DFT (r2SCAN) predicts that an O atom (bonded to 3 In and 1 Ga; 3.16 Å from the defect) at interstitial H (charge -1; as a hydroxyl; nearest metals In at 2.5 Å, Zn at 2.6 Å, In at 2.8 Å, Zn at 2.8 Å and Zn at 2.8 Å) in InGaZnO4 in a low-density amorphous state at 4.75 g/cm³ (remark: such values missed their lab check; a learned potential made the glass; metals trap two of the electrons, and in HSE06 such forms are almost never as stable as charge +1; includes a lasting rearrangement of the glass) has an oxygen-17 quadrupolar coupling C_Q of 3.40 MHz and an electric field gradient asymmetry parameter of 0.36.